First-principles data

Within HSE03, a 2D slab of Cr3InO4Cl4 is found to have a largest spin moment on one atom of 2.523 μB.
Within r2SCAN, the (010) surface plane of NaNO2 (space group #44) (slab thickness = 8.1 Å) is found to have a mean distance to the nearest neighbour of 1.537 Å, a distance between the film's outermost nuclei of 7.472 Å and a shortest distance between two atoms of 1.243 Å.
Within PBE, a neutral Si-site vacancy (site 2 of 3) in Sn2CSi5 (space group #35) (pure-element reservoirs, 32-atom supercell) (remark: doubtful: it includes the strain energy of another functional's geometry) is found to have a formation energy of 0.56 eV.
Within GFN1-xTB (tight binding), AgCuBr2 (space group #115) is found to have a shear modulus (Hill average) of 7.51 GPa, a Young's modulus (Hill average) of 21.33 GPa, a Poisson's ratio (Hill average) of 0.419, a longitudinal speed of sound in a polycrystal of 3.307 km/s, a transverse speed of sound in a polycrystal of 1.232 km/s and an elastic Debye temperature of 137.5 K.
The (11-20) surface plane of CuPt-type GaInAs2 (slab thickness = 8.4 Å) was studied in LDA (remark: doubtful: it includes the strain energy of another functional's geometry), where its surface energy equals 0.66 J/m2.
A Sc substitutional on Sr in HfSrC3N6 (space group #146) (substituted fraction x = 1/4) was studied in PBE (remark: doubtful: it includes the strain energy of another functional's geometry), where its substitution energy equals 1.84 eV.
Within HSE06@PBE, the (010) surface plane of Al3P2As (space group #44) (slab thickness = 5.9 Å) is found to have a computed smallest direct gap of 1.308 eV.
Within PBEsol, ScAl (space group R-3m) is found to have a resistivity times mean free path, ρλ (along c) of 19.98 10⁻¹⁶ Ω m².
Within PBEsol, the (001) surface plane of ZrGeO4 (space group #88) (slab thickness = 7.9 Å) is found to have a computed band gap of 3.83 eV.
A neutral Ga self-interstitial in Ga3P2Bi (space group #119) (pure-element reservoirs, 30-atom supercell) was studied in PET-OMAD-S (machine-learned potential), where its formation energy equals 1.60 eV.
The (11-20) surface plane of Nb2CSb MAX phase (slab thickness = 8.3 Å) was studied in PBEsol, where its surface energy equals 2.13 J/m2.
A 2D slab of SnTaS2Se2 (space group #10) (N = 2 layers) was studied in PBEsol, where its density of states within about 0.2 eV of the Fermi level equals 0.382 states/eV per atom.
The (111) surface plane of SnCs2I6 double perovskite (slab thickness = 20.9 Å) was studied in PBE+D3, where its electron affinity equals 5.30 eV.
MnFe3Co4P4 (space group Pm) was studied in PBE, where its net magnetic moment equals 0.74 μB/atom.
NaCl-type BiLu was studied in LDA (remark: doubtful: it includes the strain energy of another functional's geometry), where its formation energy equals -0.77 eV/atom.
Ge substituting for P (site 1 of 6) in TaNbP2 (space group Cm) (5.56% Ge) was studied in PBE, where its density of states within about 0.4 eV of the Fermi level equals 0.246 states/eV per atom.
The (001) surface plane of Co3Fe (space group #15) (slab thickness = 4.0 Å) was studied in AM05, where its net magnetic moment equals 1.86 μB/atom.
A neutral W-on-Mo antisite defect in TaMo2WN4 (space group #187) (32-site supercell) was studied in LDA, where its density of states within about 0.4 eV of the Fermi level equals 0.333 states/eV per atom.
In the lab, PbS (Fm-3m) shows a work function of 4.8 eV. The (110) surface plane of galena (PbS) (slab thickness = 10.4 Å) was studied in optB86b-vdW, where its work function equals 4.39 eV.
Within PBE, a P substitutional on O in Ti2BaAs2O (space group #123) (substituted fraction x = 1/4) is found to have a lattice constant a of 4.211 Å, a lattice constant c of 7.148 Å, a mean distance from the doped site to its 4 nearest neighbours of 2.288 Å and a change in volume per atom of 3.976 %.
Within PBEsol, a 2D slab of GaInS2 (remark: doubtful) is found to have an ionization energy of 6.56 eV.
Within PBE, the (001) surface plane of Mo (space group #229) (slab thickness = 15.8 Å) is found to have a mean distance to the nearest neighbour of 2.675 Å, a distance between the film's outermost nuclei of 13.91 Å and a shortest distance between two atoms of 2.624 Å.
The (11-20) surface plane of AlGaN2 (space group #156) (slab thickness = 7.9 Å) was studied in HSE06@PBE, where its ionization energy equals 6.57 eV.
Within r2SCAN, Al2Ga5In3Sb10 (space group #6) is found to have a volume of 30.8 Å³/atom.
Within r2SCAN, In2PAs (space group #166) is found to have a density of states within about 0.4 eV of the Fermi level of 0.454 states/eV per atom.
Within PBE+D3(BJ), a neutral Mo self-interstitial in MoW3S8 (space group #187) (48-site supercell) (remark: doubtful: the moment doesn't fit the electron count, so bands are partly filled on this k-mesh) is found to have a net spin moment of the cell of 0.870 μB and a largest spin moment on one atom of 0.296 μB.
Within PET-MAD-S 1.6 (machine-learned potential), Al4GaSb5 (space group #44) is found to have a formation energy of -0.26 eV/atom.
Within PBE+SOC, a (001) film of TaC (about 11 Å thick, with Nb for the outermost Ta) is found to have a work function of 3.61 eV.
AlGaInScO6 (space group #8) was studied in MACE-MPA-0 (machine-learned potential), where its formation energy equals -2.54 eV/atom.
Pb3Ge2Si (space group #156) was studied in PBEsol+D3 (remark: doubtful: it includes the strain energy of another functional's geometry), where its formation energy equals 0.35 eV/atom.
Measurements on Si (Fd-3m) find a surface energy of 1.23 J/m² ({111} implied). The (001) surface of beta-tin Si (space group I41/amd) (22.4 Å film) was studied in PBE (remark: doubtful: it includes the strain energy of another functional's geometry), where its surface energy equals 0.98 J/m2.
Within HSE06, PdKCsBr4 (space group #47) is found to have a computed band gap of 2.72 eV.